Simulation summary

Q: What does MACE-MPA-0 (machine-learned potential) give for CaLaPd2Pb2 (P-3m1)?
A: The bulk modulus is 53 GPa.